DFT results

- Cu₃AsS₄ [P4̄3m], (001) plane strained biaxially by +2.4%, remaining dimensions unchanged: PET-OMAD-S (machine-learned potential) lowest q = 0 optical phonon frequency ν_opt (minus sign if imaginary) 78.43 cm⁻¹
- Cu₂HgSnS₂Se₂ [C2]: r2SCAN lowest q = 0 optical phonon frequency ν_opt (minus sign if imaginary) 40.13 cm⁻¹
- VSi₂ [Cmcm]: LDA density of states within about 0.2 eV of the Fermi energy 0.545 states/eV per atom
- Ca₂AgCd [P4/mmm]: optB88-vdW calculated VBM–CBM gap 0.00 eV